First-principles data

r2SCAN gives orthorhombic SnAuBa (space group Imm2, orthorhombic) a formation energy per atom of -0.8 eV atom⁻¹.